Computed values

compound & symmetry & functional & remark & mixing enthalpy with respect to P3m1 Sn$_{3}$SiGe$_{4}$ and P3m1 Sn$_{3}$SiC$_{4}$ [meV atom⁻¹] \\
\hline
trigonal Sn$_{3}$SiGe$_{2}$C$_{2}$ & P3m1 & PET-OMat-S (machine-learned potential) & doubtful: the cell and its end members may not have kept one structure & 61.48 \\